Crystal; Space group; Case; Functional; Result
K2ZrTaO6; Fm-3m; -; MVS; D(E) averaged from about 0.4 eV below to about 0.4 eV above E_F 0.472 states/eV per atom
hexagonal intermetallic Ir3Co (11-20) surface; P-6m2; slab thickness = 4.0 Å; MACE-MPA-0 (machine-learned potential); surface energy per unit area 2.6 J/m²
Ag3Ga2; -; (0001) film, about 11 Å thick; DFT-PBEsol; WF 4.1 eV
monoclinic lanthanum platinum germanide (La2Pt2Ge3); P21/m; -; DFT-r2SCAN; "a-axis length 4.417 Å; lattice parameter b 7.128 Å; cell length c 9.629 Å"